When Si2H6 adsorbed on Ge(100)-(2×1), with one H on each dimer atom (1.28 nm² cell) is calculated with r2SCAN+rVV10, the change in the cell's dipole moment on adsorption (positive if its positive end points outward) is -0.02 e Å, the zero-point energy correction to the adsorption energy is 0.03 eV and the harmonic adsorption entropy at 250 °C and 1 bar is -139 J/(mol K).

When GeCl4 adsorbed on amorphous HfO2 with 6.7 OH per 100 Å² of surface (1.19 nm² cell) is calculated with r2SCAN+rVV10 (remark: one patch of a glass that a learned potential made), the change in the cell's dipole moment on adsorption (positive if its positive end points outward) is -0.87 e Å, the zero-point energy correction to the adsorption energy is 0.06 eV and the harmonic adsorption entropy at 250 °C and 1 bar is -188 J/(mol K).

When tricarbonyl(trimethylenemethane)ruthenium adsorbed on Cl- and NH-capped β-Si3N4(0001) (6.0 and 6.0 sites/nm², respectively) (1.50 nm² cell) is calculated with r2SCAN+rVV10, the change in the cell's dipole moment on adsorption (positive if its positive end points outward) is 0.09 e Å, the zero-point energy correction to the adsorption energy is 0.01 eV and the harmonic adsorption entropy at 250 °C and 1 bar is -169 J/(mol K).

We ran r2SCAN+rVV10 on H2 adsorbed on amorphous SiO2 with adsorbed O-Ru(EtCp)* (OH density 4.1 per nm²) from the reaction of Ru(EtCp)(NC4H4) with O-H* that releases pyrrole (C4H4NH) (1.45 nm² cell) (remark: one patch of a glass that a learned potential made; the precursor's own reaction is doubtful; the slab has a lower form) and found that its change in the cell's dipole moment on adsorption (positive if its positive end points outward) is 0.15 e Å, its zero-point energy correction to the adsorption energy is 0.15 eV and its harmonic adsorption entropy at 250 °C and 1 bar is -119 J/(mol K).

We ran r2SCAN+rVV10 on H2O adsorbed on a full inhibitor layer of (diethylamino)trimethylsilane (bound by SiMe3(NEt2) → SiC7H18N* + ½ H2; 2.0 per nm²) on bare W(110) (1.48 nm² cell) and found that its change in the cell's dipole moment on adsorption (positive if its positive end points outward) is -0.10 e Å, its work function change ΔΦ on adsorption is 0.13 eV, its zero-point energy correction to the adsorption energy is 0.07 eV and its harmonic adsorption entropy at 250 °C and 1 bar is -136 J/(mol K).

When (dimethylamino)trimethylsilane adsorbed on bare β-Mo2N(001) (1.44 nm² cell) is calculated with r2SCAN+rVV10 (remark: r2SCAN+rVV10's magnetism here may be an artefact; the slab has a lower form), the change in the cell's dipole moment on adsorption (positive if its positive end points outward) is 0.70 e Å, the work function change ΔΦ on adsorption is -0.87 eV, the zero-point energy correction to the adsorption energy is 0.03 eV and the harmonic adsorption entropy at 250 °C and 1 bar is -222 J/(mol K).

We ran r2SCAN+rVV10 on H2 adsorbed on Si(100)-(2×1), with one H on each dimer atom, carrying the product of Ru(PhEt)(Et-chd) → Ru(PhEt)* + Et-chd (1.18 nm² cell) (remark: the precursor's own reaction is doubtful) and found that its change in the cell's dipole moment on adsorption (positive if its positive end points outward) is -0.01 e Å, its zero-point energy correction to the adsorption energy is 0.04 eV and its harmonic adsorption entropy at 250 °C and 1 bar is -67 J/(mol K).

We ran r2SCAN+rVV10 on H2O adsorbed on a full inhibitor layer of ethanol (bound by EtOH + OH* → C2H5O* + H2O; 4.7 per nm²) on amorphous Ta2O5 with 4.7 OH per 100 Å² of surface (1.27 nm² cell) (remark: one patch of a glass that a learned potential made; the slab has a lower form) and found that its change in the cell's dipole moment on adsorption (positive if its positive end points outward) is 0.00 e Å, its zero-point energy correction to the adsorption energy is 0.11 eV and its harmonic adsorption entropy at 250 °C and 1 bar is -151 J/(mol K).

When dicarbonyl(cyclopentadienyl)cobalt adsorbed on TiN(111), with a full layer of O in the places of the next N, and H on one O in three (0.93 nm² cell) is calculated with r2SCAN+rVV10, the change in the cell's dipole moment on adsorption (positive if its positive end points outward) is 0.26 e Å, the work function change ΔΦ on adsorption is -0.52 eV, the zero-point energy correction to the adsorption energy is 0.03 eV and the harmonic adsorption entropy at 250 °C and 1 bar is -185 J/(mol K).

When H2 adsorbed on amorphous TiO2 slab with a surface OH density of 4.1 nm⁻² after a single ligand exchange between (NtBu)2(NMe2)2Mo and O-H* giving O-Mo(NtBu)2(NMe2)* and Me2NH (1.46 nm² cell) is calculated with r2SCAN+rVV10 (remark: one patch of a glass that a learned potential made; the precursor's own reaction is doubtful), the change in the cell's dipole moment on adsorption (positive if its positive end points outward) is 0.11 e Å, the zero-point energy correction to the adsorption energy is 0.10 eV and the harmonic adsorption entropy at 250 °C and 1 bar is -100 J/(mol K).

We ran r2SCAN+rVV10 on MoO2Br2 adsorbed on disordered RuO2 layer on Ru(0001), with 3.8 OH per nm² (a model of ruthenium's native oxide) (1.57 nm² cell) (remark: includes a change of the surface's moments; one patch of a glass that a learned potential made; the adsorbed molecule has a nearly broken bond) and found that its change in the cell's dipole moment on adsorption (positive if its positive end points outward) is -0.25 e Å, its work function change ΔΦ on adsorption is 0.30 eV, its zero-point energy correction to the adsorption energy is 0.04 eV and its harmonic adsorption entropy at 250 °C and 1 bar is -207 J/(mol K).

We ran r2SCAN+rVV10 on H2 adsorbed on model native oxide of W (amorphous WO3, 4.1 OH per nm²) bearing O-MoOCl3* from O-H* + MoOCl4 → O-MoOCl3* + HCl (1.46 nm² cell) (remark: one patch of a glass that a learned potential made; the precursor's own reaction is doubtful; the reference surface relaxed to a lower form) and found that its change in the cell's dipole moment on adsorption (positive if its positive end points outward) is 0.00 e Å, its zero-point energy correction to the adsorption energy is 0.06 eV and its harmonic adsorption entropy at 250 °C and 1 bar is -75 J/(mol K).

We ran r2SCAN+rVV10 on RuO4 adsorbed on clean (100) surface of TiC (1.21 nm² cell) (remark: a structure isn't fully relaxed) and found that its change in the cell's dipole moment on adsorption (positive if its positive end points outward) is -0.72 e Å, its work function change ΔΦ on adsorption is 1.14 eV, its zero-point energy correction to the adsorption energy is 0.03 eV and its harmonic adsorption entropy at 250 °C and 1 bar is -200 J/(mol K).

We ran r2SCAN+rVV10 on MoCl5 adsorbed on clean ruthenium (10-10) surface (0.92 nm² cell) (remark: r2SCAN+rVV10's magnetism here may be an artefact) and found that its change in the cell's dipole moment on adsorption (positive if its positive end points outward) is -0.50 e Å, its work function change ΔΦ on adsorption is 1.01 eV, its zero-point energy correction to the adsorption energy is 0.03 eV and its harmonic adsorption entropy at 250 °C and 1 bar is -213 J/(mol K).

We ran r2SCAN+rVV10 on bis(N,N'-diisopropylacetamidinato)manganese adsorbed on clean copper (111) surface (1.48 nm² cell) (remark: crowded by its periodic images; the adsorbed molecule has a nearly broken bond) and found that its change in the cell's dipole moment on adsorption (positive if its positive end points outward) is 1.20 e Å, its work function change ΔΦ on adsorption is -1.46 eV, its zero-point energy correction to the adsorption energy is 0.03 eV and its harmonic adsorption entropy at 250 °C and 1 bar is -280 J/(mol K).

We ran r2SCAN+rVV10 on Mo(CO)6 adsorbed on bare NiSi(010), in the setting Pnma, whose b is the shortest axis (1.13 nm² cell) (remark: the slab has a lower form) and found that its change in the cell's dipole moment on adsorption (positive if its positive end points outward) is -0.16 e Å, its work function change ΔΦ on adsorption is 0.27 eV, its zero-point energy correction to the adsorption energy is -0.01 eV and its harmonic adsorption entropy at 250 °C and 1 bar is -218 J/(mol K).